DFT results

r2SCAN+rVV10 run on hexagonal SrCoOSe (P6_3mc, no. 186) finished: density = 5.09 g/cm³, energy above competing phases = 38 meV/atom, cohesive energy = 4.89 eV/atom
PBE run on ScO2H (R-3m) finished: density = 3.17 g/cm³, energy above competing phases = 58 meV/atom, cohesive energy = 5.71 eV/atom; vs measured: ScO2H (orthorhombic, Cmcm): density 3020 kg/m³
r²SCAN run on Ti3N2 (R-3c) finished: density = 5.12 g/cm³, cohesive energy = 6.35 eV/atom, states at Fermi level = 0.39 per eV per atom
r²SCAN run on Ru2CuAu (Pmm2) finished: density = 13.58 g/cm³, energy above competing phases = 346 meV/atom, cohesive energy = 4.66 eV/atom, states at Fermi level = 0.84 per eV per atom
r2SCAN+rVV10 run on EuGaHF4 (P4/nmm) finished: density = 4.84 g/cm³, energy above competing phases = 85 meV/atom, cohesive energy = 4.44 eV/atom
r2SCAN+U run on monoclinic MnFe4F15 (C2, no. 5) finished: density = 3.68 g/cm³, energy above competing phases = 4 meV/atom
r²SCAN run on hexagonal Ta3ReS6 (P6_322, no. 182) finished: density = 8.86 g/cm³, cohesive energy = 5.98 eV/atom, states at Fermi level = 0.026 per eV per atom
r²SCAN run on hexagonal Y3Mg3Ga2Si (P-6, no. 174) finished: density = 4.23 g/cm³, cohesive energy = 3.68 eV/atom, states at Fermi level = 0.45 per eV per atom
r²SCAN run on trigonal Ti2Ta3C3Br (P-3m1, no. 164) finished: density = 9.97 g/cm³, energy above competing phases = 33 meV/atom, cohesive energy = 7.29 eV/atom, states at Fermi level = 0.38 per eV per atom
r²SCAN run on rhombohedral Pt3Au2Ga6Al4 (R-3m, no. 166) finished: density = 9.34 g/cm³, energy above competing phases = 7 meV/atom, cohesive energy = 4.29 eV/atom, states at Fermi level = 0.34 per eV per atom
r²SCAN run on L10 NiCu finished: density = 9.32 g/cm³, cohesive energy = 4.19 eV/atom, states at Fermi level = 0.92 per eV per atom
r²SCAN run on rhombohedral ZnCN2 (R-3m, no. 166) finished: density = 4.13 g/cm³, cohesive energy = 4.76 eV/atom
r2SCAN+rVV10 run on orthorhombic AuInSe2 (Pccm, no. 49) finished: density = 7.27 g/cm³, energy above competing phases = 18 meV/atom, cohesive energy = 3.39 eV/atom
r²SCAN run on hexagonal LaOs2 (P6_3/mmc, no. 194) finished: density = 15.00 g/cm³, energy above competing phases = 55 meV/atom, cohesive energy = 6.78 eV/atom, states at Fermi level = 0.95 per eV per atom
r²SCAN run on tetragonal Pt2BeAl (P4/mmm, no. 123) finished: density = 13.78 g/cm³, energy above competing phases = 57 meV/atom, cohesive energy = 5.57 eV/atom, states at Fermi level = 0.25 per eV per atom